First-principles data

| formula | symmetry | case | functional | remark | result |
|---|---|---|---|---|---|
| Mo3WSe4Te4 | Pmm2 | indium atom occupying a molybdenum lattice site (In(Mo)) (site 3 of 3), 1 in 6 | r2SCAN+rVV10 | - | lattice constant a 3.414 Å; lattice constant b 13.84 Å; lattice constant c 6.097 Å; mean distance from the doped site to its 6 nearest neighbours 2.838 Å; change in volume per atom 3.117 % |
| Sc6As2Te3Se | C2/m | neutral antisite selenium on the arsenic sublattice (Se(As)), 36-atom cell, from the pure elements | MACE-MPA-0 (machine-learned potential) | - | defect formation energy -0.29 eV |
| Cd2PbSnBr4I4 | P-1 | - | LC-ωPBE | doubtful: it includes the strain energy of another functional's geometry | energy of mixing from PbCdBr2I2 and SnCdBr2I2 in the C2/m structure 0.149 meV/atom |
| Sn3Si4Ge7 | R3 | carbon atom occupying a germanium lattice site (C(Ge)) (site 2 of 3), 1 in 14 | DFT-HSE06 | - | substitution energy 2.25 eV |